First-principles data

formula	space group	case	lab value	theory	remark	result
InB3N4	Imm2	at 3 GPa	-	rVV10	-	density of states within about 0.2 eV of the Fermi level 0.090 states/eV per atom
MoTiHf₂N₄	R3m	(112̄0) in-plane biaxial strain of +2.25%	-	DFT-PBE	-	density of states within about 0.2 eV of the Fermi level 0.457 states/eV per atom; energy relative to the unstrained cell 15.51 meV/atom; mean in-plane stress, positive in tension 10.18 GPa
Ag6SnSb	Pmm2	+3% biaxial strain in the (001) plane	-	DFT-PBEsol	-	density of states within about 0.2 eV of the Fermi level 0.261 states/eV per atom; mean in-plane stress, positive in tension 3.033 GPa
TiWAl4	Amm2	-	-	DFT-PBE	-	density of states within about 0.2 eV of the Fermi level 0.620 states/eV per atom
PbK₂ClF₆	Fm3̄m	pressurized to 2 GPa	-	DFT (r2SCAN)	-	density of states within about 0.2 eV of the Fermi level 0.771 states/eV per atom
MoNbS₃Se	P3m1	+3.6% equibiaxial strain in (0001), other strain components zero	-	DFT (LDA)	-	density of states within about 0.2 eV of the Fermi level 0.479 states/eV per atom
Co2FeTl	Fm-3m	-	-	DFT-PBE	doubtful	density of states within about 0.2 eV of the Fermi level 0.390 states/eV per atom; spin polarisation near the Fermi level 3.01 %
Mn2Co3Pt3	Pmm2	on the lattice of Mn2Co3Ni3	-	DFT (LDA)	-	density of states within about 0.2 eV of the Fermi level 1.306 states/eV per atom; spin polarisation near the Fermi level 41.03 %; largest spin moment on one atom 1.913 μB
WTaN₂	P3m1	(0001) in-plane biaxial strain of -0.8%	-	r2SCAN+rVV10	-	density of states within about 0.2 eV of the Fermi level 0.581 states/eV per atom
B2 FeCo	-	-	ordered moment = 2.9 μB (for Fe, ordered alloy, neutron diffraction and magnetometer)	DFT-PBE	-	density of states within about 0.2 eV of the Fermi level 0.724 states/eV per atom; spin polarisation near the Fermi level -56.41 %; largest spin moment on one atom 2.742 μB
BiCuNa₂F₆	P4/mmm	-	-	DFT-PBEsol	-	density of states within about 0.2 eV of the Fermi level 0.111 states/eV per atom
TiVZrS6	-	sheet	-	DFT-PBE	-	density of states within about 0.2 eV of the Fermi level 0.469 states/eV per atom; spin polarisation near the Fermi level 60.74 %; largest spin moment on one atom 0.786 μB
LuHf	P6̄m2	-	-	DFT-PBE	-	density of states within about 0.2 eV of the Fermi level 1.264 states/eV per atom; mean Fermi velocity 2.798 10⁵ m/s
AgCaGe	P6̄2m	+1.5% equibiaxial strain in (0001), other strain components zero	-	rSCAN	-	density of states within about 0.2 eV of the Fermi level 0.534 states/eV per atom; energy relative to the unstrained cell 4.097 meV/atom; mean in-plane stress, positive in tension 2.028 GPa
NbS₂	R3̄m	-	-	GFN1-xTB (tight binding)	-	density of states within about 0.2 eV of the Fermi level 1.081 states/eV per atom; mean Fermi velocity 1.959 10⁵ m/s
W₃TaTi₂	P3m1	(0001) in-plane biaxial strain of +0.8%	-	DFT-PBEsol	-	density of states within about 0.2 eV of the Fermi level 1.075 states/eV per atom; energy relative to the unstrained cell 1.974 meV/atom; mean in-plane stress, positive in tension 2.801 GPa
rock-salt TiN	Fm-3m	-	-	SCAN	-	density of states within about 0.2 eV of the Fermi level 0.406 states/eV per atom; mean Fermi velocity 7.349 10⁵ m/s
orthorhombic CrB	-	[010] axis strained uniaxially by +1%	-	DFT-PBEsol	-	density of states within about 0.2 eV of the Fermi level 0.671 states/eV per atom; mean Fermi velocity 3.387 10⁵ m/s; energy relative to the unstrained cell 1.360 meV/atom; uniaxial stress, positive in tension 5.348 GPa
InBaAs	P6₃/mmc	-	-	SCAN	-	density of states within about 0.2 eV of the Fermi level 0.491 states/eV per atom
NiCoSi₄	R3̄m	(0001) in-plane biaxial strain of +2%	-	PW91	-	density of states within about 0.2 eV of the Fermi level 0.199 states/eV per atom
CrTiS₂	P3̄m1	-	-	DFT (r2SCAN)	-	density of states within about 0.2 eV of the Fermi level 0.419 states/eV per atom; mean Fermi velocity 3.111 10⁵ m/s; spin polarisation near the Fermi level 2.25 %; largest spin moment on one atom 3.307 μB
Co2PtNi2	R-3m	+1.6% biaxial strain in the (0001) plane	-	DFT-PBE	-	density of states within about 0.2 eV of the Fermi level 1.256 states/eV per atom; spin polarisation near the Fermi level -73.97 %; largest spin moment on one atom 1.841 μB
ordered MoNbSe₁.₅Te₂.₅	-	2D form	-	PBE+D3(BJ)	-	density of states within about 0.2 eV of the Fermi level 0.440 states/eV per atom
Sr2TiRuO6	I4/m	on the lattice of Sr2HfRuO6	-	DFT (r2SCAN)	-	density of states within about 0.2 eV of the Fermi level 0.238 states/eV per atom; spin polarisation near the Fermi level -100 %; largest spin moment on one atom 1.460 μB
Sn₂Ag₃Ni₃	Pm	-	-	DFT-PBEsol	-	density of states within about 0.2 eV of the Fermi level 0.515 states/eV per atom
VCuSSe	Pmm2	(001) in-plane biaxial strain of -0.5%	-	AM05	-	density of states within about 0.2 eV of the Fermi level 0.448 states/eV per atom; mean Fermi velocity 2.469 10⁵ m/s; spin polarisation near the Fermi level 99.84 %; largest spin moment on one atom 1.881 μB
NiMo	P4/mmm	-	-	revPBE	-	density of states within about 0.2 eV of the Fermi level 1.113 states/eV per atom; mean Fermi velocity 3.736 10⁵ m/s; Drude plasma energy (mean over directions) 6.577 eV; Drude plasma energy (in the basal plane) 6.990 eV; Drude plasma energy (along c) 5.663 eV; resistivity times mean free path, ρλ (mean over directions) 5.657 10⁻¹⁶ Ω m²
B2 CdAu	Pm3̄m	-	-	WC	-	density of states within about 0.2 eV of the Fermi level 0.248 states/eV per atom; mean Fermi velocity 15.05 10⁵ m/s
PtNiAgCu5	Pmm2	-0.75% uniaxial strain along [001]	-	DFT-PBE	-	density of states within about 0.2 eV of the Fermi level 0.488 states/eV per atom; energy relative to the unstrained cell 0.223 meV/atom; uniaxial stress, positive in tension -0.555 GPa
MgCu₃PdV₃	P4mm	+2.4% equibiaxial strain in (001), other strain components zero	-	DFT (LDA)	doubtful: the average over energy may be far from the value at the Fermi level itself, and can even change the other way	density of states within about 0.2 eV of the Fermi level 0.615 states/eV per atom
CoFe₂Pd	P3m1	-	-	WC	-	density of states within about 0.2 eV of the Fermi level 1.069 states/eV per atom; mean Fermi velocity 2.412 10⁵ m/s; spin polarisation near the Fermi level -64.97 %; largest spin moment on one atom 2.715 μB
CrTaN₂	P3m1	-	-	DFT-PBE	-	density of states within about 0.2 eV of the Fermi level 0.471 states/eV per atom; mean Fermi velocity 3.655 10⁵ m/s; spin polarisation near the Fermi level -0.74 %; largest spin moment on one atom 1.645 μB